Computed values

Compound & Case & Method & Remark & Absolute vacuum-level difference between the two surfaces [eV] \\
\hline
isolated slab with 5 metal-atom layers built from bulk non-polar Pbcn HfO$_{2}$ in the (111) orientation & hkl in the 4.9 × 5.7 × 5.2 Å cell setting, NH-for-O substitution at 2 per 48 Å² on each face & PBEsol on r2SCAN+rVV10 geometries & not checked against measurements; it may have no barrier to the lower form; sensitive to the arrangement of H; only metastable & 0.31 \\